Computed values

PBEsol+DMFT gives an iron-for-molybdenum substitution (next to 6 Te) in trigonal Mo3NbSe4Te4 (space group P3m1, trigonal) (8.33% Fe) a maximum PM-phase persistent d-shell moment of 1.134 μ_B and a maximum equal-time d-shell moment of 2.059 μ_B. r²SCAN gives a neutral Mg vacancy in Mg3Y3RhAgCu (space group P3) (27-atom cell, from the pure elements) a formation enthalpy of 1.48 eV. MVS gives an iron-for-copper substitution in cubic ZnCuNiTi (space group F-43m, cubic) (1 in 8) a DOS near E_F (about ±0.4 eV) of 0.652 states/eV per atom. HSE06 gives the (110) surface of MnFe2Ni3 (space group Amm2) (4.9 Å film) a magnetic moment per atom of 2.16 μ_B/atom.